{"formula": "Ge3C (11-20) surface", "sg": "R3m", "case": "7.3 Å film", "xc": "DFT (PBE)", "surface formation energy [J m⁻²]": 0.6}